First-principles data

Crystal, Space group, Case, Method, Remark, Result
aqueous [WO2Cl2(OH)2]²⁻, -, "octahedral, singlet", ωB97M-V/SMD//B3LYP-D4 with 12 explicit outer waters, -, total intrinsic atomic orbital charge on the outer waters -0.34 e
aqueous [LaF5(OH)]³⁻, -, "octahedral, singlet", B3LYP-D4/C-PCM with 12 explicit outer waters, -, mean bond length from La to F 2.433 Å; mean bond length from La to hydroxide 2.485 Å; number of hydrogen bonds donated to the outer waters 1; number of hydrogen bonds accepted from the outer waters 13
Al(N(CH3)2)F(ad) dissociation to Al(N(CH3)2)(ad) + F(ad) over NiAl(110) (Al/Ni termination), -, -, RPBE//rev-vdW-DF2, the top lies below the separated reactants or products, activation barrier from the adsorbed reactant 0.77 eV
hydroxylated (101) face of α-cristobalite SiO2 with 4.9 OH nm⁻² present as single silanols, -, "band of the rock of NH2 bonded to Hf (one mode per cell) at the reacting site after the step O-HfCl3* + NH3 → O-HfCl2(NH2)* + HCl (earlier: HfCl4 binds at O-H and loses Cl as HCl), cell area 1.6 nm²", GGA-PBEsol, "not checked against measurements; the product may have lower forms; rough, from few k-points", "infrared intensity (per cell, summed over both in-plane directions) 51 km/mol"
"amorphous mixed oxide of indium, gallium and zinc in the atomic proportions 5:1:6", -, "In atom (neighbours O at 2.05, 2.06, 2.07 and 2.10 Å; nearest metal Ga at 3.16 Å; 2.16 Å from the defect) at an O vacancy (charge +1; the missing O was bonded to 2 In and 2 Zn; nearest metals In at 2.0 Å, Zn at 2.1 Å, In at 2.2 Å, Zn at 2.6 Å and Ga at 3.6 Å)", HSE06 on r2SCAN geometries, a learned potential made the glass; this form is never the stable one in HSE06, net s spin on the atom (in its PAW sphere) 0.009 electrons; net p spin on the atom (in its PAW sphere) 0.004 electrons; net d spin on the atom (in its PAW sphere) 0.004 electrons
bare C54-phase TiSi2(001), -, "reaction Ru(tmm)(CO)3 → Ru(tmm)(CO)2* + CO* (Ru(tmm)(CO)3 = tricarbonyl(trimethylenemethane)ruthenium) at a full inhibitor layer of aniline (bound by aniline → C6H6N* + H*; 4.5 per nm²), less one molecule per cell,, supercell area 1.57 nm², p_gas = 10 Pa", transition-state theory on r2SCAN+rVV10, "not checked against measurements; a spectator ligand has slipped on or left its metal; from a constrained structure, not a true saddle; other bonds change too; the inhibitors move aside, over an unknown barrier; the product can fall back, so it assumes a further step that takes 1 s; the slab has a lower form; the top may be a constrained point on the way into the layer; with estimated vibrations", "log10 of the net rate per site in s⁻¹, ignoring competing reactions (150 °C) -19.5; log10 of the net rate per site in s⁻¹, ignoring competing reactions (250 °C) -18.7; log10 of the net rate per site in s⁻¹, ignoring competing reactions (350 °C) -18.2"
CH2N adsorbed on Si-terminated PtSi(011) (axes b < a < c), -, -, rev-vdW-DF2, -, net Bader charge on the adsorbate -0.73 e; work function change on adsorption (one adsorbate per 1.58 nm²) -0.20 eV; highest harmonic wavenumber of the adsorbate 2976 cm-1
"amorphous mixed oxide of indium, gallium and zinc in the atomic proportions 2:2:1", -, "O atom (bonded to 2 In and 2 Zn at 1.96 to 2.20 Å), pristine, quenched model 6", HSE06 on r2SCAN geometries, such values missed their lab check; a learned potential made the glass, quadrupole coupling C_Q of ¹⁷O 2.09 MHz
bare Mo(110), -, "C atom (bonded to H, 2 C and Co; one of 5 alike) of intact adsorbed CoCp2, coverage 0.89 per nm²", PBEsol ΔSCF on r2SCAN+rVV10 geometries, "not checked against measurements; partly dissociated, with a bond stretched by over 18%", "core-level C 1s binding-energy shift (relative to C bonded to 4 H in gaseous CH4, after adding the adsorbate-free surface's work function) -1.65 eV"
"unsupported w-AlN(11-20) film (P6_3mc, 10 cation layers)", -, "pristine surfaces, ε_biaxial = -2%", one-shot HSE06 on r2SCAN+rVV10 orbitals and geometries, not checked against measurements, "surface energy (mean of both faces, relative to the equally strained crystal) 2.57 J/m2; energy relative to the bulk wurtzite (P63mc) phase without strain 434.8 meV per cation; energy of the equally strained crystal that it was cut from relative to the bulk wurtzite (P63mc) phase without strain 22.9 meV per cation"
clean (100) surface of TiN, -, "reaction Ru(tmm)(CO)3 → Ru(tmm)(CO)2* + CO* (Ru(tmm)(CO)3 = tricarbonyl(trimethylenemethane)ruthenium) at a full inhibitor layer of ethanethiol (bound by EtSH → C2H5S* + ½ H2; 5.0 per nm²), less one molecule per cell,, supercell area 1.78 nm², p_gas = 10 Pa", transition-state theory on rev-vdW-DF2//r2SCAN+rVV10, "not checked against measurements; a higher saddle may lie on the way; from a constrained structure, not a true saddle; with estimated vibrations", log10 of the rate constant of the reaction from the adsorbed state in s⁻¹ (250 °C) -9.3
amorphous InGaZnO4 (cooled at 270 K/ps), -, "O atom (bonded to 2 In and 1 Zn at 1.96 to 2.13 Å), defect-free, quenched sample 6", LAK on r2SCAN geometries, such values missed their lab check; a learned potential made the glass, quadrupole coupling C_Q of ¹⁷O 5.21 MHz
reaction HCOOH* + F* → HCOO* + HF* on the Ru(0001) surface, -, -, harmonic transition-state theory on r2SCAN+rVV10//rev-vdW-DF2, the same calculation in rev-vdW-DF2 missed its lab check on barriers; a lower minimum lies just before the saddle, "log10 of the forward rate constant in s⁻¹ (200 °C, per site at unit coverages) 13.0; log10 of the forward rate constant in s⁻¹ (300 °C, per site at unit coverages) 13.1; log10 of the forward rate constant in s⁻¹ (400 °C, per site at unit coverages) 13.1"
"amorphous mixed oxide of indium, gallium and zinc in the atomic proportions 1:3:6", -, "Zn atom (bonded to 4 O; 3.99 Å from the defect) at interstitial H (charge +1; as a hydroxyl; nearest metals Ga at 2.3 Å, Zn at 2.5 Å, In at 2.6 Å, In at 2.9 Å and Ga at 2.9 Å)", r²SCAN, "not checked against measurements; a learned potential made the glass; without the cell's charged background, about 0.2 eV higher per unit of positive charge; with the core hole its sign may differ", initial-state Zn 1s binding-energy shift (relative to its element's mean in the defect-free film) -0.13 eV; initial-state Zn 1s binding-energy shift (relative to the same atom without the defect) -0.01 eV
CFO* on W(110), -, -, r2SCAN+rVV10//rev-vdW-DF2, the same calculation in rev-vdW-DF2 missed its lab check, "formation energy (against H2O(g), CH4(g), HF(g) and H2(g)) 0.74 eV"
gas-phase dissociative electron attachment e⁻ + TiMe2 → TiMe + CH3⁻, -, -, PBE0-D3(BJ)//ωB97X-D3(BJ), not checked against measurements, thermochemical threshold energy at 0 K 2.67 eV
OH-covered β-Ga2O3(010) with 5.8 terminal OH nm⁻² and 5.8 bridging OH nm⁻², -, "band of the bend of OH bonded to two Ga (mixed with the bend of OH bonded to Ga; the 4th highest in wavenumber of 6 such; 2 modes per cell), cell area 1.4 nm²", GGA-PBEsol, such values missed their lab check in r2SCAN+rVV10, harmonic wavenumber (intensity-weighted mean) 1163 cm-1
"freestanding (110)-oriented ZrO2 thin film 8 cation layers thick, cut from the ferroelectric orthorhombic Pca2_1 phase", -, "polar axis: c, biaxial strain: -3%, adsorbates: none", LDA on r2SCAN+rVV10 geometries, not checked against measurements; it may have no barrier to the lower form; only metastable, "surface energy (mean of both faces, relative to the equally strained crystal) 1.93 J/m2; energy relative to the bulk monoclinic (P21/c) phase without strain 595.1 meV per cation; magnitude of the difference between its faces' vacuum levels 0.80 eV"
gaseous TaF2Cl2, -, name: dichlorodifluorotantalum, binary-encounter-Bethe (BEB) theory on Hartree-Fock orbitals with an ωB97M-V threshold, not checked against measurements; Hartree-Fock's electronic state may differ from DFT's, total electron-impact ionization cross section at 70 eV 11.1 Å²; total electron-impact ionization cross section at 100 eV 11.1 Å²; total electron-impact ionization cross section at 200 eV 9.26 Å²; total electron-impact ionization cross section at 500 eV 5.68 Å²; total electron-impact ionization cross section at 1000 eV 3.51 Å²
rutile-phase TiO2 containing 2 Al in place of Ti and 1 vacant O site per 8 formula units, -, "lowest arrangement found, (110) film strained 50% of the way to the lattice of IrO2, space group Cm", GGA-PBEsol, not checked against measurements, calculated band gap 2.20 eV
Σ19 [-111](532) symmetric tilt boundary in face-centred cubic Au, -, -, GGA-PBEsol, not checked against measurements, work of separation 1.87 J/m²
zirconium substituting for tungsten next to one hydrogen adatom in free-standing monolayer 2H-WS2, -, -, r2SCAN+rVV10, -, most stable charge with Fermi level in mid gap -1 e
the aqueous cleavage of the Si-N bond of Si(NHSiH3)(OSiH3)(OH)-NHSiH3 (a cluster model of silicon oxynitride) by H3PO4, -, "3 further explicit waters, etchant at 1 mol/L, associative path", ωB97M-V/C-PCM//B3LYP-D4, this method missed its lab check; ωB97M-V's Si-N barriers are far below those from measured etch rates, "Gibbs energy barrier at 25 °C (largest rise from the reactants or any minimum reached first) 43.0 kJ/mol; log10 of the Eyring rate per bond in s⁻¹ (25 °C, 1 mol/L of etchant) 5.3"
a-InZnO (In:Zn = 1:1), -, "O atom (neighbours Zn at 2.07 Å (which has 4 O), In at 2.13 Å (5 O), In at 2.14 Å (5 O), In at 2.14 Å (5 O); 2.26 Å from the defect) at an O vacancy (charge +2; the missing O was bonded to 4 In; nearest metals In at 2.3 Å, In at 2.3 Å, In at 2.3 Å, In at 2.5 Å and In at 3.3 Å), 1 eV line broadening, absolute energy scale set by the measured peak of ZnO", r2SCAN with a full core hole, not checked against measurements; a learned potential made the glass; the structure isn't a minimum in HSE06; includes a lasting rearrangement of the glass, peak cross-section of the O K-edge absorption (1st of 2 peaks) 1.06 Mb; peak cross-section of the O K-edge absorption (2nd of 2 peaks) 0.71 Mb
Nb(110) whose terrace holds 0.8 Cl atoms per nm², -, "etch step *NbO + *Cl → NbOCl(g) (the Nb is an adatom, and takes Cl from the terrace), 1.23 nm² surface cell", r2SCAN+rVV10, not checked against measurements; the open-shell product is less sure; the saddle may be that of another motion, "overall barrier (largest rise from any state to a later one, desorption included) 5.93 eV"
O vacancy near the nitrided SiO2/4H-SiC interface (polar faces), -, "C-face 4H-SiC(000-1) with nitrided SiO2, site bonded to 2 Si in the amorphous SiO2, 4.3 Å from interface 2", HISS, one site in one model; shallow levels aren't counted, stable charge with the Fermi level at the VBM of 4H-SiC 2 e; stable charge with the Fermi level at the CBM of 4H-SiC 0.00 e
the gas-phase dissociation SiH3Et⁺ → SiH2Et⁺ + H, -, -, ωB97M-V//ωB97X-D3(BJ), not checked against measurements, dissociation energy at 0 K 1.16 eV
gas-phase abstraction Ru(C2H5)Cp(CO)2 + Cl → Ru(C2H4)Cp(CO)2 + HCl, -, -, ωB97X-D3(BJ), -, Hirshfeld charge on the Ru in the first product 0.32 e; Cl-H distance (new bond in the second product) 1.28 Å; Cl-H Mayer bond order (new bond in the second product) 0.99; Hirshfeld charge on the Cl in the second product -0.13 e
O2 adsorbed on bare Ta(110), -, "coverage 0.81 per nm², reacted: split into 2 × O (on Ta), 1 O-O bond opened", rev-vdW-DF2, -, shortest bond from adsorbate O to surface Ta 2.03 Å
neutral loss of OCH2CF3 on electron ionization of gaseous SiH3(OCH2CF3) (products: SiH3⁺ + OCH2CF3 + 2 e⁻), -, -, B2GP-PLYP-D3(BJ)//ωB97X-D3(BJ), not checked against measurements, thermochemical threshold energy at 0 K 12.78 eV
"a single Ni adatom on θ-TaN(0001), with a full layer of NH in the places of the next N", -, -, RPBE, the same calculation in r2SCAN+rVV10 missed its lab check on metal adatoms; an idealized termination, adsorption energy from the free atom (negative if bound) -1.728 eV
Cu, No. 225, "substitutional-interstitial F-O pair (F on the Cu site), 108-site cell, 2.48 Å separation, no common host neighbours, O with 5 Cu neighbours", r²SCAN, "not checked against measurements; the interaction reaches far, so further shells and periodic images may matter", binding energy (positive if they attract) 0.765 eV